{"compound": "hafnon (HfSiO4)", "system": "Zr incorporated on the Si sublattice (ZrSi), in the growth that favours it most", "method": "r2SCAN with HSE06 band edges", "formation energy with Fermi level in mid gap [eV]": 2.98}
{"compound": "cubic Cd7ZnTe8", "space_group": "F-43m", "system": "Li incorporated on the Cd sublattice (LiCd), site 24g at 0.0 0.25 0.25, in the growth that favours it most", "method": "r2SCAN+rVV10 with HSE06 band edges", "formation energy with Fermi level in mid gap [eV]": 0.15}
{"compound": "YAG (Y3Al5O12)", "space_group": "Ia-3d", "system": "N on O's site, in the growth that favours it most", "method": "r2SCAN with HSE06 band edges", "formation energy with Fermi level in mid gap [eV]": 2.13}
{"compound": "orthorhombic BiInO3", "space_group": "Pnma", "system": "Bi vacancy (VBi), in the growth that favours it most", "method": "r2SCAN with HSE06 band edges", "remark": "further charges may be stable; The perfect crystal gains by a distortion that a defect or a carrier set off in another calculation, so it is probably unstable at 0 K, and these numbers are for the undistorted form", "formation energy with Fermi level in mid gap [eV]": 0.75}
{"compound": "hexagonal SrCuSb", "space_group": "P63/mmc", "system": "O incorporated on the Sb sublattice (OSb), in the growth that favours it most", "method": "r2SCAN+rVV10 with HSE06 band edges", "formation energy with Fermi level in mid gap [eV]": 3.69}
{"compound": "schafarzikite-type MgSb2O4", "system": "Li incorporated on the Mg sublattice (LiMg), in the growth that favours it most", "method": "r2SCAN with HSE06 band edges", "remark": "further charges may be stable", "formation energy with Fermi level in mid gap [eV]": 0.84}
{"compound": "monoclinic As2Se3", "space_group": "C2/m", "system": "O incorporated on the Se sublattice (OSe), site 4i at 0.27 0 0.33, in the growth that favours it most", "method": "r2SCAN+rVV10 with HSE06 band edges", "formation energy with Fermi level in mid gap [eV]": 0.80}
{"compound": "orthorhombic CdZnS2", "space_group": "Pna21", "system": "Zn vacancy (VZn), in the growth that favours it most", "method": "r2SCAN with HSE06 band edges", "formation energy with Fermi level in mid gap [eV]": 1.81}
{"compound": "tetragonal Be2GeSiAs4", "space_group": "I-4", "system": "Si antisite on the Be site (SiBe), site 2a at 0 0 0, in the growth that favours it most", "method": "r2SCAN with HSE06 band edges", "remark": "further charges may be stable", "formation energy with Fermi level in mid gap [eV]": 1.22}
{"compound": "ScWN3", "space_group": "R3c", "system": "Sc on W's site, in equilibrium with the phases into which the crystal would decompose", "method": "r2SCAN with HSE06 band edges", "formation energy with Fermi level in mid gap [eV]": 3.13}
{"compound": "ferroelectric LiTaO3", "space_group": "R3c", "system": "O vacancy (VO), in the growth that favours it most", "method": "r2SCAN with HSE06 band edges", "remark": "further charges may be stable", "formation energy with Fermi level in mid gap [eV]": -0.85}
{"compound": "monoclinic S2I2O11", "space_group": "P21/c", "system": "Cl incorporated on the O sublattice (ClO), site 4e at 0.08 0.67 0.68, in equilibrium with the phases into which the crystal would decompose", "method": "r2SCAN+rVV10 with HSE06 band edges", "formation energy with Fermi level in mid gap [eV]": 1.63}
{"compound": "AgAuO2", "space_group": "P21/c", "system": "Sr on Ag's site, in equilibrium with the phases into which the crystal would decompose", "method": "r2SCAN with HSE06 band edges", "formation energy with Fermi level in mid gap [eV]": 1.70}
{"compound": "tetragonal BaSrCu2Se2F2", "space_group": "P4mm", "system": "Mg incorporated on the Cu sublattice (MgCu), in the growth that favours it most", "method": "r2SCAN with HSE06 band edges", "remark": "further charges may be stable", "formation energy with Fermi level in mid gap [eV]": 2.07}
{"compound": "W2MoSe6", "space_group": "P-6m2", "system": "Nb on Mo's site, in the growth that favours it most", "method": "r2SCAN+rVV10 with HSE06 band edges", "formation energy with Fermi level in mid gap [eV]": -0.31}
{"compound": "orthorhombic Ag2O3", "space_group": "Fdd2", "system": "H in an interstitial position (H_{i}), in equilibrium with the phases into which the crystal would decompose", "method": "r2SCAN with HSE06 band edges", "formation energy with Fermi level in mid gap [eV]": -0.34}